Calculated properties

## Li3VTe3S [R3m, No. 160]
PBEsol+SOC results
average electron effective mass: 1.65 m_e

## GeS [R3m, No. 160]
GW (G₀W₀@LDA) results
calculated bandgap energy: 0.47 eV
experimental value: GeS (orthorhombic): band gap 1.6 eV (indirect)

## AuCuSn2 intermetallic [P-3m1, No. 164], +3% [0001] uniaxial strain
PET-OMAD-S (machine-learned potential) results
strain energy per atom: 5.910 meV per atom
uniaxial stress (+ tensile, − compressive): 2.962 GPa

## HfZrS4 [P-4m2]
DFT-r2SCAN results
E_f: -1.56 eV per atom